Computed values

an extra Na atom in amorphous SiBCN with 8% H (charge +1, mean over cells) was studied in r2SCAN (remark: not checked against measurements; the glass is a bond-switching model; the guest binds to a flaw of the glass in some cells), where its ΔE‡ for 10 Å migration from the lowest-energy site equals 0.99 eV.
Within r2SCAN + T-matrix and Boltzmann transport, the point defect Na_Ga in zincblende GaP (defects of charge -2 at 1 × 10²⁰ cm⁻³, no scattering by free electrons or holes) (remark: this method missed its lab check on dopants that give free carriers; the defect's scattering is probably a little low) is found to have a decrease in the lattice contribution to the thermal conductivity at 300 K of 67 % and a defect-induced thermal resistivity at 300 K of 20 m K/kW.
Within PBEsol, Sn on W's site at the 1/2⟨111⟩ edge dislocation in W (space group Im-3m) (Burgers vector 1/2⟨111⟩, line along ⟨112⟩, glide plane (110), one defect per 7.7 Å of line) is found to have a distance between Sn and its closest neighboring atom at the core of 2.76 angstrom, a net charge of Sn at the dislocation core from Löwdin population analysis of -0.34 e, a distance from the dislocation core center to the most stable site of 1.8 angstrom and an excess Voronoi volume of its most stable site in the clean dislocation core of 16.7 %.
An O atom (bonded to 3 Ga; 2.64 Å from the defect) at an O vacancy holding one H (charge +1; as H on metal; the missing O was bonded to 3 Ga; nearest metals Ga at 1.8 Å, Ga at 2.0 Å, Ga at 2.9 Å, Ga at 3.0 Å and Ga at 3.4 Å) in amorphous Ga2O3 was studied in r2SCAN (remark: not checked against measurements; a learned potential made the glass; without the cell's charged background, about 0.2 eV higher per unit of positive charge; with the core hole its sign may differ), where its O 1s binding energy shift without final-state effects, relative to the O average in the defect-free film equals 0.37 eV and its O 1s binding energy shift in the initial-state approximation, relative to the same atom without the defect equals 0.04 eV.
Within r2SCAN-D4//ωB97X-D3(BJ), the gas-phase dissociative electron attachment e⁻ + AlMe(iPr) → Al(iPr) + CH3⁻ (remark: not checked against measurements) is found to have a minimum energy thermochemically required for the reaction at 0 K of 2.16 eV.
Within HSE06, vanadium occupying one W lattice site in 2H-WS₂ (free-standing monolayer, εxx = εyy = +2%) (remark: the carrier is lower when delocalised; such values missed their lab check) is found to have a transition level ε(+/0) measured from the VBM of -0.37 eV, a transition level ε(+/0) measured down from the CBM of 2.25 eV and a (+1/0) transition level referenced to vacuum of -6.40 eV.
Within LAK + Landauer transport, S substitutionals on Si sites at the (113) TB in C54 TiSi₂ (areal solute density 2.79 atoms/nm², lattice parameters ordered a < b < c) (remark: the same calculation in r2SCAN missed its lab check on pure metals' clean boundaries; the solute changed the boundary's structure; may not be converged) is found to have an impurity-induced excess boundary resistance (resistance × area) of 0.47 fΩ m², an areal resistance of 2.14 fΩ m², a ⟨R⟩, average electron reflection probability of 56.3 % and a G/A (Landauer) of 0.2637 ×10¹⁵ S/m².
Within LAK on r2SCAN geometries, a Ga atom (neighbours O at 1.81, 1.88, 1.92 and 1.92 Å; H at 2.00 Å; nearest metal Ga at 2.86 Å; 1.89 Å from the defect) at an O vacancy holding one H (charge 0; as H on metal; the missing O was bonded to 3 Ga; nearest metals Ga at 1.9 Å, Ga at 1.9 Å, Ga at 2.5 Å, Ga at 3.3 Å and Ga at 3.3 Å) in amorphous In-Ga-Zn oxide (In:Ga:Zn = 1:3:2) (remark: a learned potential made the glass; this form is never the stable one in HSE06) is found to have a s-like net spin within the atom's PAW radius of 0.004 electrons, an α minus β p-electron population in the atom's PAW sphere of 0.004 electrons and a d contribution to the atomic spin moment inside the PAW sphere of 0.002 electrons.
Within r2SCAN, scandium at the Σ5 (210)[001] symmetric tilt grain boundary in fcc copper (A = 0.86 nm² per solute) (remark: not checked against measurements) is found to have a segregation energy to the free surface, referenced to a substitutional solute in bulk Cu, most favourable site on either fracture surface (negative favours segregation) of -0.70 eV.
Within RPBE//r2SCAN+rVV10, the etch step *IrF3 + *F → IrF4(g) (the Ir is an adatom, and takes F from the terrace) on Ir(111) with 3.9 F per nm² on its terrace (1.02 nm² cell) (remark: not checked against measurements; a higher saddle may lie on the way; a structure isn't fully relaxed) is found to have a forward activation energy of 0.85 eV and a transition-state energy relative to the adsorbed products of 0.22 eV.
gaseous MoOF4 (name: tetrafluorooxomolybdenum) was studied in ωB97M-V//ωB97X-D3(BJ) (remark: not checked against measurements), where its IP_vert equals 14.38 eV, its adiabatic IP equals 13.25 eV, its vertical EA equals 2.94 eV, its AEA equals 3.52 eV and its anion vertical detachment energy equals 4.01 eV.
Within transition-state theory on r2SCAN+rVV10 (no better than guessing on published processes), the initial uptake of tricarbonyl(1,3-cyclohexadiene)ruthenium after the inhibitor butanal (100 Pa; a layer with a one-molecule gap in each cell wherever it stays) on bare Ru(0001) versus methylated amorphous SiO₂ (SiOCH model) with 2.8 Si-CH₃ per nm² and 1.4 OH per nm² (p_precursor = 10 Pa) (remark: this method missed its lab check on sticking probabilities; first steps on ideal surfaces, not a film's selectivity; one patch of a glass that a learned potential made; the limits are for a further step that takes 1 s or no time; the slab may have a lower form; this approach missed its lab check on selectivity; uptake on Ru(0001) may be too high) is found to have a lower bound on the orders of magnitude by which uptake is faster on Ru(0001) than on SiOCH at 150 °C of 10.6, a lower bound on the orders of magnitude by which uptake is faster on Ru(0001) than on SiOCH at 250 °C of 8.3, a lower bound on the orders of magnitude by which uptake is faster on Ru(0001) than on SiOCH at 350 °C of 6.8, a log10(uptake rate on Ru(0001) / uptake rate on SiOCH) at 150 °C, upper limit of 11.6, a log10(uptake rate on Ru(0001) / uptake rate on SiOCH) at 250 °C, upper limit of 10.3 and a log10(uptake rate on Ru(0001) / uptake rate on SiOCH) at 350 °C, upper limit of 8.3.
Within r2SCAN molecular dynamics, one impact of a neutral 25 eV Ar atom on fluorinated monoclinic HfO2(-111), with 18.3 F per nm² (incident along the normal, aimed at a point 0.1 Å from the middle of the widest gap between the top atoms, on a line that passes 1.73 Å from F 1.0 Å above the top and 1.85 Å from F 0.3 Å above the top, slab at 0 K) (remark: not checked against measurements; one trajectory, not a mean) is found to have a kinetic energy of the reflected argon atom of 8.23 eV, an E_f/Ei of the scattered Ar of 32.9 %, an angle of emergence of the backscattered Ar from the normal of 19 deg and a scattering angle θ of reflected argon (from the direction of incidence) of 161 deg.
Within r2SCAN, an O atom (bonded to 2 In and 2 Zn; to 1 In and 3 Zn without the defect; 3.61 Å from the defect) at an O vacancy holding one H (charge -1; as H on metal; the missing O was bonded to 1 In and 3 Zn; nearest metals Zn at 1.6 Å, Zn at 1.8 Å, In at 2.0 Å, Zn at 2.1 Å and Zn at 3.5 Å) in amorphous In-Ga-Zn oxide (In:Ga:Zn = 1:1:4) (remark: such values missed their lab check; a learned potential made the glass; it may ionize in a larger cell; metals trap two of the electrons, and in HSE06 such forms are almost never as stable as charge +1) is found to have a NQCC C_Q for ¹⁷O of -1.45 MHz and a quadrupolar asymmetry parameter ηQ of 0.32.
Br_Rh in RhSi(011) (structure type MnP, Si termination, depth 0.5 Å) (b < a < c setting, Br relaxes off-site) was studied in r2SCAN+rVV10 on rescaled rev-vdW-DF2 geometries (remark: the same calculation in rev-vdW-DF2 missed its lab check on pure metals; metastable, as the impurity lies lower away from the site), where its Br_Rh defect formation energy with chemical potentials fixed by gas-phase HBr minus ½ H₂ for Br and the elemental solid for Rh equals 1.02 eV.
Within harmonic transition-state theory on rev-vdW-DF2, the reaction AlH(CH3)2I* + TiI3* → Al(CH3)2I* + TiHI3* on Al-terminated Al3Ti(110) (remark: this method missed its lab check on barriers; a bond is so stretched that an adsorbate may be little more than its pieces; the saddle is only one stage's, and another may be higher; the barrier may be far too high, as the path may not begin at the reactant's lowest pose; DFT didn't follow the whole path) is found to have a lg(kf/s⁻¹) at 200 °C, site-normalised, unit coverages of 6.3, a lg(kf/s⁻¹) at 300 °C, site-normalised, unit coverages of 7.4 and a lg(kf/s⁻¹) at 400 °C, site-normalised, unit coverages of 8.1.
Within ωB97M-V/C-PCM//B3LYP-D4 with no outer waters and a literature proton hydration energy, the aqueous equilibrium [MoO(OH)4]⁻ + Cl⁻ + H⁺ ⇌ [MoOCl(OH)3(H2O)]⁻ (remark: not checked against measurements, and ωB97M-V/SMD's mean absolute error on binding constants is 8.1 log units) is found to have a log K at 25 °C of 3.8.
solid Ga2Br6 (molecular crystal, space group P21/c, 2 formula units per primitive cell) was studied in r2SCAN-D4//rev-vdW-DF2 (remark: the same calculation in rev-vdW-DF2 missed its lab check on differences between like compounds; melting and decomposition are ignored; a very soft mode may overstate the entropy and pressure), where its log10 of the 25 °C saturation vapor pressure in Pa equals 0.9, its log10 of the 50 °C saturation vapor pressure in Pa equals 2.1, its log10 of the 100 °C saturation vapor pressure in Pa equals 3.9, its log10 of the 150 °C saturation vapor pressure in Pa equals 5.3 and its T_subl at p_sat = 1 Torr equals 324 K.
Within a collision-limit estimate on CCSD(T)//PBE0-D3(BJ), the gas-phase reaction SiMe3(SMe) → SiMe3 + SMe (remark: not checked against measurements) is found to have an upper bound on log10(k∞/s⁻¹) at 200 °C of -22.6, an upper bound on log10(k∞/s⁻¹) at 300 °C of -15.4 and an upper bound on log10(k∞/s⁻¹) at 400 °C of -10.4.
the reaction Ta(NH₂)₄(g) + e⁻ → Ta(NH₂)₃⁻(g) + NH₂(g) was studied in ωB97M-V//ωB97X-D3(BJ) (remark: not checked against measurements), where its minimum energy thermochemically required for the reaction at 0 K equals 4.08 eV.
wz-GaN with a cation-site B concentration of 16.7% ((0001) monodomain film, in-plane biaxial strain -3%, a single quasi-random Ga₄₀B₈N₄₈ configuration) was studied in PBEsol (remark: the same calculation in r2SCAN+rVV10 missed its lab check), where its d33,f along the film normal equals -0.50 pm/V.
Within optB88-vdW//rev-vdW-DF2, MoOF/Mo(110) (remark: the same calculation in rev-vdW-DF2 missed its lab check on binding energies) is found to have a harmonic free energy of adsorption at 10 Pa and 200 °C of -4.11 eV, a harmonic free energy of adsorption at 10 Pa and 300 °C of -3.82 eV and a harmonic free energy of adsorption at 10 Pa and 400 °C of -3.54 eV.
A C atom (in C2H6N; bonded to 3 H and N; one of 2 alike) of the adsorbed product of the step Hf(NMe2)4 → Hf(NMe2)3* + NMe2* on bare Ru(0001) slab (θ = 0.99 nm⁻²) was studied in RPBE ΔSCF on r2SCAN+rVV10 geometries (remark: not checked against measurements; the product may have lower forms), where its C 1s core-level shift relative to C bonded to 3 H and N in gas-phase Hf(NMe2)4 (adsorbate-free surface's work function added) equals -0.81 eV.
An O atom (bonded to 2 In, 1 Ga and 1 Zn; 2.63 Å from the defect) at interstitial H (charge -1; as H on metal; nearest metals In at 2.1 Å, In at 2.1 Å, Zn at 2.7 Å, Ga at 2.7 Å and In at 2.7 Å) in a-InGaZnO₄ was studied in r2SCAN (remark: such values missed their lab check; a learned potential made the glass; usually not the lowest form at this charge), where its NQCC C_Q for ¹⁷O equals 4.40 MHz and its quadrupolar asymmetry parameter ηQ equals 0.66.
CF₃ adsorbed on the Rh(111) surface precovered with 4.0 × 10^14 N atoms/cm² (1.01 nm² of surface per periodic cell) was studied in rev-vdW-DF2, where its net adsorbate charge (Bader partitioning of the electron density) equals -0.29 e, its Δφ on adsorption equals 0.34 eV and its highest adsorbate normal-mode frequency (harmonic approximation) equals 988 1/cm.
Within HSE06 on r2SCAN geometries, an O atom (bonded to 4 In at 2.14 to 2.36 Å) in a-In₂O₃ (undefected host, quenched structure no. 1) (remark: such values missed their lab check; a learned potential made the glass) is found to have a NQCC C_Q for ¹⁷O of -2.66 MHz.
Within r2SCAN-D4//ωB97X-D3(BJ), the gas-phase dissociative ionization e⁻ + Se(NH2)(OiPr) → Se(NH2)⁺ + OiPr + 2 e⁻ (remark: not checked against measurements) is found to have a minimum energy thermochemically required for the reaction at 0 K of 10.72 eV.
Within PBE0-D3(BJ)//ωB97X-D3(BJ), the gas-phase reaction Ru(C2H5)Cp(CO)2 + B(OH)(OSiH3)2 → Ru(OB(OSiH3)2)Cp(CO)2 + C2H6 (second reactant: a molecular model of boron's hydroxyl; surface modeled: silica) (remark: not checked against measurements) is found to have an enthalpy of reaction at 298 K of -12.2 kJ/mol.
ZrCp(NMe2)3 adsorbed on β-Si3N4(0001) with 6.0 F and 6.0 NH per nm² (undissociated, 0.67 molecules/nm²) was studied in rev-vdW-DF2//r2SCAN+rVV10 (remark: not checked against measurements), where its Ead (negative values indicate attraction to the surface) equals -0.58 eV.
Within a collision-limit estimate on ωB97M(2)//PBE0-D3(BJ), the gas-phase reaction HfBr(NMe2)3 → HfBr(NMe2)2 + NMe2 (remark: not checked against measurements) is found to have an upper bound on log10(k∞/s⁻¹) at 200 °C of -24.9, an upper bound on log10(k∞/s⁻¹) at 300 °C of -17.0 and an upper bound on log10(k∞/s⁻¹) at 400 °C of -11.4.
the gas-phase dissociation GaS → Ga + S was studied in CCSD(T)//ωB97X-D3(BJ) (remark: not checked against measurements), where its dissociation energy at 0 K equals 3.52 eV.
Within rev-vdW-DF2, one Ta atom filling a single Sc vacancy 4.9 Å beneath the Al/Sc-terminated (111) facet of Al₃Sc is found to have a height h of Ta above the top atoms of the bare surface of -4.94 angstrom, a deviation of the tantalum atom from the regular lattice position of 0.02 angstrom, a shortest Ta–Al distance of 2.87 angstrom, a Ta Bader charge of -0.50 e and a maximum host-atom displacement of 0.06 angstrom.